Calculated properties

We ran DFT-PBE on Nb2Se5 (I4/mmm) (at 4 GPa) and found that its calculated energy band gap is 0.0 eV.
When PdNi3Si4 (Pm) is calculated with DFT-PBE, the density of states N(E) averaged over approximately EF ± 0.2 eV is 0.316 states/eV per atom.
We ran MACE-MPA-0 (machine-learned potential) on LuGaO3 (R3c) and found that its C44 is 64.53 GPa, its νH is 0.308, its vL (polycrystal) is 5.352 km/s, its transverse sound velocity vt of the polycrystalline aggregate is 2.821 km/s and its ΘD (elastic) is 415.1 K.
We ran DFT-r2SCAN on CuAl5 (Pmmn) (under an applied pressure of 3 GPa) and found that its calculated energy band gap is 0.0 eV.
We ran DFT (LDA) on SiGe (P3m1) and found that its lattice constant a is 3.876 Å, its lattice parameter c is 19.21 Å, its mass density is 4.014 g cm⁻³, its average nearest-neighbor distance ⟨dNN⟩ is 2.374 Å, its shortest Ge–neighbor distance in the first coordination shell is 2.376 Å and its distance from Ge to its farthest first-shell neighbor is 2.444 Å.
We ran DFT-HSE06 on Ba2Sc4HfZrO12 (Pm) (at 8 GPa) and found that its calculated energy band gap is 5.1 eV.
When Zn2TiMnO6 (P4/mmm) is calculated with SevenNet-l3i5 (machine-learned potential) (remark: without LO-TO splitting), the maximum zone-center phonon frequency (no LO-TO splitting) is 722 cm^-1.
When Pb2ZnS2Se (P3m1) is calculated with DFT-PBE, the calculated energy band gap is 0.7 eV.